Simulation summary

We ran HISS on a (001) slab of CrRh2Te4 in C2/m (5.9-Å-thick slab) (remark: doubtful) and found that its work function Φ is 5.08 eV. We ran HSE06 on ordered Sn0.125Ge0.25Si0.625 in P-42m (remark: doubtful: it includes the strain energy of another functional's geometry) and found that its heat of formation is 0.08 eV per atom. We ran HSE06 on a (10-10) slab of La4AuAg2Ga in R-3m (6.1-Å-thick slab) and found that its work function Φ is 3.00 eV. We ran HSE03 on a (100) slab of ScAu3 in Pmmn (7.2-Å-thick slab) (remark: doubtful: it includes the strain energy of another functional's geometry) and found that its surface energy per unit area is 1.06 J/m^2. We ran HISS+SOC on the (010) surface of Hf2RuPdBi2 in I-42d (9.0 Å film) and found that its computed Eg (direct) is 0.209 eV. When La2OSe2 in Cmcm is calculated with Hartree-Fock, the median of the energy distribution of optical transitions is 12.20 eV. We ran HSE06 on Ga substituting for Sn in SrMgAlSn2 in I-4m2 (1 in 10) and found that its substitution energy E_sub is -0.02 eV. When the neutral S(Mo) defect (site 2 of 2) in VMo2NbS8 in Cm (24 atoms per supercell) is calculated with r²SCAN+rVV10, the mean density of states in a window of roughly ±0.4 eV centred on EF is 0.394 states/eV per atom. We ran r²SCAN+SOC on Y4ScSe4 in I4/m and found that its mean density of states in a window of roughly ±0.4 eV centred on EF is 0.633 states/eV per atom. We ran GGA-PBEsol on the neutral V(Sr) defect (next to 12 Al and 4 Sr) in ordered Sr0.75Ca0.25Al2 in P3m1 (36 atoms per supercell) and found that its mean density of states in a window of roughly ±0.4 eV centred on EF is 0.506 states/eV per atom. We ran LDA on ordered ZnSe0.5Te0.5 in P1 and found that its computed largest Eg near the Fermi energy is 0.857 eV and its computed gap between the highest occupied and lowest unoccupied levels is 0.857 eV. As measured, ZnSe0.5Te0.5 (alloy, F-43m) has a band gap of 2.12 eV. We ran BLYP on the (100) surface of Ga3Al2P4Sb in Imm2 (7.9 Å film) (remark: doubtful: it includes the strain energy of another functional's geometry) and found that its surface energy per unit area is 0.54 J/m^2. We ran HSEsol on a (010) slab of Zn3S2Te in Imm2 (11.9-Å-thick slab) and found that its computed band gap Eg is 2.18 eV. When TaFe4Rh in F-43m is calculated with r²SCAN, the total magnetization of the cell is 38.9 μ_B and the maximum spin magnetic moment on a single atom is 2.584 μ_B. We ran optB88-vdW on Mo6CoPt in P4/mmm and found that its mean density of states in a window of roughly ±0.4 eV centred on EF is 1.039 states/eV per atom. When the Ge(In) defect in MgTiPdIn in P4mm (1 out of 8) is calculated with vdW-DF-C09 (remark: doubtful: it includes the strain energy of another functional's geometry), the substitution energy E_sub is -0.22 eV. We ran r²SCAN+SOC on Y4SnSbSeS in P2/m and found that its mean density of states in a window of roughly ±0.4 eV centred on EF is 0.280 states/eV per atom. We ran r²SCAN on the neutral V(W) defect in HfWSi in Pnma (24 atoms per supercell) and found that its mean outward relaxation of the nearest neighbours around the defect is -0.058 Å and its maximum host-atom displacement Δr_max is 0.140 Å. When Cu4ZnAl in C2/m is calculated with LDA, the mean density of states in a window of roughly ±0.2 eV centred on EF is 0.261 states/eV per atom. When a (110) slab of Zr3NbCu2 in P4/mmm (9.3-Å-thick slab) is calculated with r²SCAN+D3(BJ)-ATM, the surface energy per unit area is 1.91 J/m^2. We ran rVV10 on the C(B) defect (site 2 of 2) in BS2 in P21/c (1 out of 8) (remark: doubtful) and found that its computed largest Eg near the Fermi energy is 0.782 eV. We ran HSE06 on a (100) slab of Bi2O2Se in C2/c (4.1-Å-thick slab) and found that its E_vac − E_VBM is 5.11 eV. In experiments on Bi2O2Se (I4/mmm), the ionisation energy is 5.1 eV (n-type, valence band level). When Ra4Mg4Sb3PH4 in P3m1 is calculated with r²SCAN (remark: doubtful), the harmonic mean of the directional hole effective masses is 0.554 m0. We ran HISS on a (0001) film of Rh2Ni3 (roughly 10 Å in thickness, a {111} face of the cubic parent, outermost nickel substituted with cobalt) (remark: doubtful) and found that its work function Φ is 4.26 eV. When a (101) slab of Y4AgZn in P4/mmm (10.2-Å-thick slab) is calculated with r²SCAN, the mean density of states in a window of roughly ±0.2 eV centred on EF is 1.333 states/eV per atom. We ran HSE06 on a (10-10) slab of MgHfN2 in R-3m (3.7-Å-thick slab) and found that its computed band gap Eg is 1.38 eV. When a (001) slab of Fe3Co2 in I4/mmm (14.1-Å-thick slab) is calculated with EAM (force field), the surface energy per unit area is 1.81 J/m^2. When NaTmS2 in R-3m is calculated with r²SCAN, the mean density of states in a window of roughly ±0.4 eV centred on EF is 0.501 states/eV per atom, the electron spin polarization in an energy window around EF is -89.98 % and the maximum spin magnetic moment on a single atom is 1.843 μ_B. We ran r²SCAN on the (010) surface of Ca2PF in Pmmn (8.5 Å film) and found that its electron affinity is 1.56 eV. When a sheet of BaRh2F12 in P-1 (1L nanosheet) is calculated with HISS, the E_vac − E_VBM is 11.59 eV. We ran r²SCAN on FeTi2Si2 in P4/mbm and found that its unit-cell edge length a is 6.175 Å, its lattice parameter c is 3.674 Å, its mass density is 4.926 g/cm^3, its avg. NN distance rNN is 2.419 Å and its minimum atomic pair distance r_min is 2.339 Å. We ran GGA-PBEsol on Hf4Ti2SiGe3 in Amm2 and found that its mean density of states in a window of roughly ±0.4 eV centred on EF is 0.776 states/eV per atom, its isotropic shear modulus μ (Hill approximation) is 97.22 GPa, its E_VRH is 239.1 GPa, its largest normal-mode wavenumber at the simulation cell's Brillouin-zone center is 379.4 1/cm, its mixing energy relative to Hf2TiSi2 and Hf2TiGe2 in the P4/mbm structure is 0.808 meV atom⁻¹ and its Poisson's ratio (Voigt–Reuss–Hill average) is 0.230.